Computed values

HSE06 gives D022 Pd3Ta (I4/mmm) (under biaxial strain of +3% in the (001) plane) a density of states within about 0.2 eV of the Fermi level of 0.297 states/eV per atom, a mean Fermi velocity of 6.515 10⁵ m/s, an energy relative to the unstrained cell of 25.89 meV/atom and a mean in-plane stress, positive in tension of 8.478 GPa.

AM05 predicts that WMo3N4 (P-6m2) (ε_[11-20] = -0.8%, uniaxial) has a density of states within about 0.2 eV of the Fermi level of 0.512 states/eV per atom.

LAK predicts that TiSi3Ge4 (Pm) has a density of states within about 0.2 eV of the Fermi level of 0.229 states/eV per atom.

r2SCAN predicts that ZnCuPd (I4mm) (in the unit cell of PdAuZn) has a density of states within about 0.2 eV of the Fermi level of 0.298 states/eV per atom and a mean Fermi velocity of 8.474 10⁵ m/s.

r2SCAN+D3(BJ) predicts that TiZr2Se4Te2 (C2/m) has a density of states within about 0.2 eV of the Fermi level of 0.214 states/eV per atom.

BEEF-vdW gives 2H-NbS2 (under biaxial strain of +1.2% in the (0001) plane) a density of states within about 0.2 eV of the Fermi level of 0.992 states/eV per atom, an energy relative to the unstrained cell of 3.815 meV/atom and a mean in-plane stress, positive in tension of 2.474 GPa.

LDA predicts that Zn2FePd3 (P4/mmm) (in the unit cell of Pd3FeCu2) has a density of states within about 0.2 eV of the Fermi level of 0.770 states/eV per atom, a spin polarisation near the Fermi level of -61.35 % and a largest spin moment on one atom of 2.831 μB.

TPSS gives BaMgAlSn2 (I-4m2) (+0.75% shear strain between [001] and [100]) a density of states within about 0.2 eV of the Fermi level of 0.397 states/eV per atom.

PBEsol predicts that TiY3N4 (Pm) has a density of states within about 0.2 eV of the Fermi level of 0.331 states/eV per atom, a shear modulus (Hill average) of 46.80 GPa, a Young's modulus (Hill average) of 126.2 GPa, a Poisson's ratio (Hill average) of 0.349, a longitudinal speed of sound in a polycrystal of 6.341 km/s and a transverse speed of sound in a polycrystal of 3.057 km/s.

HISS+SOC predicts that NbZr4ScSi4 (P4/m) has a density of states within about 0.2 eV of the Fermi level of 0.507 states/eV per atom.

PBEsol+SOC predicts that GaCuMo4 (I422) has a density of states within about 0.2 eV of the Fermi level of 0.671 states/eV per atom.

LDA gives RuCrTa2 (Fm-3m) a density of states within about 0.2 eV of the Fermi level of 0.325 states/eV per atom and a mean Fermi velocity of 4.809 10⁵ m/s.